Computed values

Formula & Space group & Functional & non-SOC r2SCAN band gap [eV] \\
\hline
MgGaAlSe$_4$ & No. 82 & DFT-r2SCAN & 2.96 \\
C-type AlP3O9 & Cc & DFT-r2SCAN & 6.76 \\
NaGe & No. 14 & DFT-r2SCAN & 1.14 \\
MgCdSe$_2$ & No. 8 & DFT-r2SCAN & 2.11 \\
K$_2$CaP$_2$O$_7$ & No. 14 & DFT-r2SCAN & 5.72 \\
Li$_3$Ca$_3$Bi$_2$Sb & No. 189 & DFT-r2SCAN & 1.25 \\
6H-RbMgH$_3$ & - & DFT-r2SCAN & 3.26 \\
K$_5$U$_2$O$_4$F$_9$ & No. 15 & DFT-r2SCAN & 3.09 \\
RaMg$_2$Se$_3$ & No. 71 & DFT-r2SCAN & 2.28 \\
CsPH2Cl8 & P-1 & DFT-r2SCAN & 2.37 \\
FrCu$_2$BrCl$_2$ & No. 11 & DFT-r2SCAN & 2.07 \\
BaSbSe$_2$F & No. 129 & DFT-r2SCAN & 0.17 \\